First-principles data

Compound; Space group; Functional; Interband ε_2 at 3 eV; Interband ε_2 at 5 eV
Ti4SnC2Bi; P-6m2; DFT (r2SCAN); 14; 14
Ca2Ir4Ga3Al; P-4m2; DFT (r2SCAN); 11; 5.0